Simulation summary

AgCd₂AlTe₄ [Pm, no. 6] / hybrid DFT (HSE06) / calculated E_gap: 1.1 eV
MgCd₂ZnO₄ [P3m1, no. 156] / DFT-PBE / calculated minimum vertical band gap: 0.194 eV
Li₂TaNbO₆ [Amm2, no. 38] / DFT (LDA) / ΔEf: -2.8 eV per atom
K₂Zn₆O₇ [P4₂/mnm, no. 136], biaxially strained by +1.5% in the (100) plane, cell otherwise fixed / DFT-PBEsol (remark: doubtful) / hole effective mass (harmonic mean over directions): 1.083 m_e